PET-MAD-S 1.6 (machine-learned potential) gives SrCaAsBr (P4/mmm, #123) a shear modulus (Hill average) of 30.57 GPa, a Young's modulus (Hill average) of 73.22 GPa, a Poisson's ratio (Hill average) of 0.198, a longitudinal speed of sound in a polycrystal of 4.510 km/s, a transverse speed of sound in a polycrystal of 2.768 km/s and an elastic Debye temperature of 294.7 K.
DFT (PBE) gives IrAl (P3m1, #156) (-3% isotropic strain within the (0001) plane) a density of states within about 0.2 eV of the Fermi level of 0.591 states/eV per atom, an energy relative to the unstrained cell of 32.72 meV/atom and a mean in-plane stress, positive in tension of -13.04 GPa.
DFT (PBEsol) predicts that CrBC (P-6m2, #187) has a volume of 7.3 Å³/atom.
DFT (PBEsol) gives an ultrathin sheet of GeP a lattice constant a of 3.616 Å, a lattice constant b of 21.16 Å, a mean distance to the nearest neighbour of 2.346 Å, a height between the outermost atoms of 4.958 Å, a shortest distance from P to its first shell of neighbours of 2.339 Å and a longest distance from P to its first shell of neighbours of 2.373 Å.
DFT (r2SCAN) predicts that In5AlAs6 (Cm, #8) (ε_[100] = +3%, uniaxial) has a volume of 27.9 Å³/atom.
DFT (PBEsol) gives BiGa2N3 (P3m1, #156) (remark: doubtful: it includes the strain energy of another functional's geometry) a formation energy of -0.01 eV/atom.
DFT (r2SCAN) gives YLuAl2O6 (I-42m, #121) (remark: doubtful: it includes the strain energy of another functional's geometry) a formation energy of -3.65 eV/atom.
DFT (r2SCAN) predicts that Sr3Hf2ZrO9 (P4/mmm, #123) has a volume of 14.0 Å³/atom.